the first transition state in the aqueous cleavage of the Ga-Sb bond of GaCl2(H2O)-SbH2 (a cluster model of GaSb) by OH⁻, 3 further explicit waters, etchant at 1 mol/L, hydrolysis; at this point: Ga-O forms and Ga-Sb breaks; ωB97M-V/SMD//B3LYP-D4; bond order (Wiberg) of the Ga–Sb linkage to the departing fragment 0.28; IAO charge on the central Ga atom 0.97 e; q_IAO(leaving Sb) -0.44 e; WBI(Ga–O, forming) 0.43